## Cl atom replacing Ni at the coincident-lattice interface between orthorhombic Pnma NiSi(010) and two graphene layers, one solute in every 1.13 nm², 4:21 surface cells coincident, 12.6° twist, graphene lattice strained by 2.4% and 1%
RPBE+D4 results
remark: the same calculation in r2SCAN missed its lab check; an idealized interface, with no sites tried inside the graphene; its dispersion energy is unsure; its electronic state is unsure
Δ(2γ_int) per solute atom in the Rice-Wang model, solute on the NiSi fracture surface (negative = embrittling): -1.17 eV

## H interstitial at the (011) twin boundary of C54-type TiSi2, areal solute density 1/1.13 nm⁻², indices referred to a cell with a < b < c
r²SCAN results
remark: not checked against measurements; the fracture surfaces are metastable; may depend strongly on the coverage
ΔW_sep per solute atom (Rice-Wang), as-cleaved solute site, negative for embrittlement: -0.64 eV
change in the Griffith work of interfacial separation due to the solute (solute left at the site where cleavage finds it): -0.09 J/m²
ΔE_seg,FS of an interstitial solute from bulk TiSi2, no solute repositioning after cleavage (negative if bound): -1.09 eV

## Al occupying Mo sites at the coincidence-lattice interface of tetragonal MoSi2(110) against N-terminated TaN(0001) (WC structure), A = 0.71 nm² per solute, coincidence lattice of 4:9 surface meshes, azimuthal rotation 0.1°, TaN strained by 2.8% and 2.5%
RPBE results
remark: the same calculation in r2SCAN missed its lab check; an idealized interface, with no sites tried inside the TaN; a lower, rearranged form isn't counted; the fracture surfaces are metastable
Δ(2γ_int) per solute atom in the Rice-Wang model, solute on the TaN fracture surface (negative = embrittling): -1.41 eV

## Ta_Al at the Σ11 (113)[1-10] symmetric tilt boundary in L1_2-ordered Al3Sc, 1 solute atom per 1.11 nm²
PBEsol results
remark: not checked against measurements
ΔW_sep per solute atom (Rice-Wang), as-cleaved solute site, negative for embrittlement: 2.18 eV